| crystal | space group | theory | ΔH_f [eV/atom] |
|---|---|---|---|
| CaLa2Al2 | Cmmm | PET-MAD-S 1.6 (machine-learned potential) | -0.34 |
| Li2CdSiSeSTe2 | Cm | r2SCAN+D3(BJ) | -0.82 |
| Nb4InGaC2 | P-6m2 | DFT-PBEsol | -0.57 |
| Zr6In3CAs2 | Cm | MACE-MPA-0 (machine-learned potential) | -0.63 |